First-principles data

## anation of [Mo(H₂O)₆]³⁺ by NO₃⁻ in aqueous medium to yield [Mo(NO₃)(H₂O)₅]²⁺ and H₂O, ligand, in any protonation state: nitrate
PBE0-D3(BJ)/SMD//B3LYP-D4 with no outer waters results
remark: the same calculation in ωB97M-V/SMD missed its lab check; the method's mean absolute error on like measurements is 8.8 log units
log10 of the binding constant at 25 °C: 4.3

## reaction of [Sr(H₂O)₉]²⁺ with NH₂OH in water to give [Sr(NH₂OH)(H₂O)₇]²⁺ and 2 H₂O, ligand, in any protonation state: hydroxylamine
ωB97M-V/SMD//B3LYP-D4 with 12 explicit outer waters results
remark: this method missed its lab check; the method's mean absolute error on like measurements is 1.8 log units
log10 of the binding constant at 25 °C: 1.3
standard Gibbs energy of reaction at 25 °C: -7.5 kJ/mol

## aqueous-phase complexation of [GeF₅(H₂O)]⁻ with F⁻ yielding [GeF₆]²⁻ and H₂O
ωB97M-V/C-PCM//B3LYP-D4 with no outer waters results
remark: the same calculation in ωB97M-V/SMD missed its lab check
log10 of the binding constant at 25 °C: 16.5

## aqueous complexation reaction [VF₂(H₂O)₄]⁺ + F⁻ = [VF₃(H₂O)₃]⁰ + H₂O
ωB97M-V/C-PCM//B3LYP-D4 with no outer waters results
remark: the same calculation in ωB97M-V/SMD missed its lab check
log10 of the binding constant at 25 °C: 21.3